Calculated properties

We ran DFT-r2SCAN on Ca2Co3Rh2B4 [Fmmm] and found that its Re εr at 633 nm wavelength is -1.5 and its dielectric loss factor ε″ at 633 nm wavelength is 20.

We ran DFT-r2SCAN on La2Cu3Zn4Al [P-4m2] and found that its Re εr at 633 nm wavelength is -6.1 and its dielectric loss factor ε″ at 633 nm wavelength is 12.

We ran DFT-r2SCAN on TiTaP [Pnma] and found that its Re εr at 633 nm wavelength is 3.0 and its dielectric loss factor ε″ at 633 nm wavelength is 26.

When La2YCoBi [P4/mmm] is calculated with r2SCAN+rVV10, the Re εr at 633 nm wavelength is 4.5 and the dielectric loss factor ε″ at 633 nm wavelength is 17.

When MoPd2Au [P4/mmm] is calculated with DFT-r2SCAN, the Re εr at 633 nm wavelength is -1.4 and the dielectric loss factor ε″ at 633 nm wavelength is 22.

When BaAgBi [P6_3/mmc] is calculated with r2SCAN+rVV10, the Re εr at 633 nm wavelength is 17 and the dielectric loss factor ε″ at 633 nm wavelength is 21.

We ran DFT-r2SCAN on ordered BaZn2Ge1.5Si0.5 [P-4m2] and found that its Re εr at 633 nm wavelength is 11 and its dielectric loss factor ε″ at 633 nm wavelength is 19.

When Ni4Rh [I4/mmm] is calculated with DFT-r2SCAN, the Re εr at 633 nm wavelength is -18 and the dielectric loss factor ε″ at 633 nm wavelength is 24.